With DFT (r2SCAN), we obtain for Rb2SiSb2 (Ibam, No. 72) (biaxially strained by +0.5% in the (010) plane) a strain energy of 0.280 meV/atom and an average in-plane normal stress (+ tensile, − compressive) of 0.228 GPa. With DFT (r2SCAN), we obtain for cesium sodium scandium chloride double perovskite (biaxially strained by +2% in the (001) plane) a strain energy of 3.303 meV/atom and an average in-plane normal stress (+ tensile, − compressive) of 0.860 GPa. With DFT (r2SCAN), we obtain for NbCs2I6 (Fm-3m, No. 225) (biaxially strained by -1.2% in the (110) plane) a strain energy of 0.956 meV/atom and an average in-plane normal stress (+ tensile, − compressive) of -0.281 GPa. With hybrid DFT (HSE06), we obtain for triiron silicide (Fe3Si) (Fm-3m, No. 225) ([001] axis strained uniaxially by +2.4%) (remark: doubtful) a strain energy of -16.17 meV/atom and a longitudinal stress in uniaxial tension (+) or compression (−) of -5.381 GPa.